Simulation summary

LaNi2Pt2Ga6 (Amm2) was studied in HSE06 (remark: doubtful), where its formation energy referenced to the P-6m2 phases of LaPt4Ga6 and LaNi4Ga6 equals -2.947 meV/atom.
LaNiPt3Ga6 (P-6m2) was studied in GGA-PBEsol (remark: doubtful), where its formation energy referenced to the P-6m2 phases of LaPt4Ga6 and LaNi4Ga6 equals -3.335 meV/atom.